At the HSE06 on r2SCAN+rVV10 geometries level, 2H-WS2 (P63/mmc) with 12.5% of the W atoms replaced by V (2.3×10²¹ cm⁻³) (periodically doped bulk layered solid, neutral dopants, cell held at the pristine r2SCAN+rVV10 size and shape, no spin-orbit interaction) (remark: not checked against measurements) shows an energy of the lowest minority-spin VBM-derived level relative to the undoped VBM of -0.734 eV, a minority-spin spectral weight of the lowest VBM sublevel of 21 %, an energy of the second-lowest minority-spin VBM-derived level relative to the undoped VBM of 0.761 eV and a VBM spectral weight in the second lowest of its split levels (minority spin) of 78 %.

According to TASK on r2SCAN geometries, Si3Ge in the P-4m2 structure with 1.56% substitution of Ge by In (1.9×10²⁰ cm⁻³) (ordered alloy, neutral dopants in a periodic supercell, undoped r2SCAN lattice parameters, without SOC) (remark: not checked against measurements) has a valence band edge shift due to doping (lowest split component) of -0.226 eV, a spectral weight in the lowest-energy level arising from valence band edge splitting of 15 %, a change in energy with doping of the next-to-lowest level arising from valence band edge splitting of 0.080 eV and a VBM spectral weight (second split component from the bottom) of 84 %.

At the HSE06 on r2SCAN geometries level, SnO2 (P42/mnm) doped on the O site at an atomic ratio S/(S+O) of 2.08% (1.1×10²¹ cm⁻³) (periodic array of neutral dopants, at the undoped r2SCAN lattice, site symmetry m, no spin-orbit coupling) (remark: not checked against measurements; another form is close in energy, and other methods may prefer it) shows a valence band edge shift due to doping (lowest split component) of -0.087 eV, a spectral weight in the lowest-energy level arising from valence band edge splitting of 83 %, a change in energy with doping of the next-to-lowest level arising from valence band edge splitting of 0.593 eV and a VBM spectral weight (second split component from the bottom) of 10 %.

At the TASK on r2SCAN geometries level, Al-substituted 3C-SiC (F-43m) at a doping level of 3.0×10²¹ atoms/cm³ (6.25% of C lattice positions) (neutral dopants in a periodic supercell, undoped r2SCAN lattice parameters, without SOC) (remark: not checked against measurements; its carriers are neither clearly free nor bound; the valence band edge is ill-defined) shows a change in energy with doping of the lowest level split from the top of the valence band, for majority spin of -0.589 eV, a spectral wt. (lowest VB-edge sublevel, maj. spin) of 61 %, an energy shift on doping of the second-lowest component of the split valence band maximum in the majority-spin channel of 1.498 eV and a spectral weight of the second-lowest VBM-derived level (majority spin) of 32 %.

According to LAK on r2SCAN geometries, gallium-doped P6₃mc ZnO with 1.39% substitution on the zinc sublattice (5.9×10²⁰ dopant atoms/cm³) (neutral dopants in a periodic supercell, undoped r2SCAN lattice parameters, without SOC) (remark: not checked against measurements) has a valence band edge shift due to doping (lowest split component) of -0.268 eV, a spectral weight in the lowest-energy level arising from valence band edge splitting of 11 %, a change in energy with doping of the next-to-lowest level arising from valence band edge splitting of 0.007 eV and a VBM spectral weight (second split component from the bottom) of 86 %.

At the HSE06 on r2SCAN geometries level, diamond-structure Si (Fd-3m) in which In replaces 1.56% of the atoms (N_In = 7.7×10²⁰ cm⁻³) (neutral dopants in a periodic supercell, undoped r2SCAN lattice parameters, without SOC) (remark: not checked against measurements) shows a valence band edge shift due to doping (lowest split component) of -0.660 eV, a spectral weight in the lowest-energy level arising from valence band edge splitting of 15 %, a change in energy with doping of the next-to-lowest level arising from valence band edge splitting of 0.224 eV and a VBM spectral weight (second split component from the bottom) of 83 %.

At the TASK on r2SCAN geometries level, SnO2 (P42/mnm) doped on the Sn site at an atomic ratio Si/(Si+Sn) of 6.25% (1.7×10²¹ cm⁻³) (neutral dopants in a periodic supercell, undoped r2SCAN lattice parameters, without SOC) (remark: not checked against measurements) shows a valence band edge shift due to doping (lowest split component) of -0.339 eV, a spectral weight in the lowest-energy level arising from valence band edge splitting of 9 %, a change in energy with doping of the next-to-lowest level arising from valence band edge splitting of 0.212 eV and a VBM spectral weight (second split component from the bottom) of 86 %.

At the DFT-r2SCAN level, In2O3 (cubic, Ia-3) with 6.25% Hf occupancy of the In sublattice (1.9×10²¹ cm⁻³) (uncharged dopants in a regular array, each next to 6 oxygen atoms, r2SCAN lattice as before doping, point symmetry 2 at the dopant, SOC ignored) (remark: not checked against measurements; another form is close in energy, and other methods may prefer it) shows a valence band edge shift due to doping (lowest split component) of -0.148 eV, a spectral weight in the lowest-energy level arising from valence band edge splitting of 33 %, a change in energy with doping of the next-to-lowest level arising from valence band edge splitting of -0.065 eV and a VBM spectral weight (second split component from the bottom) of 56 %.